Simulation summary

1. amorphous HfO2 with 6.7 OH per nm², reaction HfCl4 → HfCl3* + Cl* at a full inhibitor layer of 1-hexyne (bound by BuCCH + OH* → C6H9* + H2O; 5.0 per nm²), less one molecule per cell,, 1.19 nm² cell, gas at 10 Pa: transition-state theory on rev-vdW-DF2//r2SCAN+rVV10 (remark: not checked against measurements; from a constrained structure, not a true saddle; one patch of a glass that a learned potential made; the product can fall back, so it assumes a further step that takes 1 s; the top may be a constrained point on the way into the layer; with estimated vibrations) common logarithm of the net per-site reaction rate in s⁻¹ at 150 °C, competition from other reactions ignored -2.4, common logarithm of the net per-site reaction rate in s⁻¹ at 250 °C, competition from other reactions ignored -4.4, common logarithm of the net per-site reaction rate in s⁻¹ at 350 °C, competition from other reactions ignored -5.9
2. TiN(100) (clean surface), reaction [C8H17O3P]H* + MoO2Cl2 → [C8H17O3P]MoOCl2(OH)* at a full inhibitor layer of octylphosphonic acid (bound by OctPO3H2 → PC8H18O3* + ½ H2; 5.0 per nm²), less one molecule per cell,, 1.78 nm² cell: optB88-vdW//r2SCAN+rVV10 (remark: not checked against measurements; a higher saddle may lie on the way; its electronic state is in doubt; the top may be a constrained point on the way into the layer) E$_{TS}$ relative to the separated reactants -0.11 eV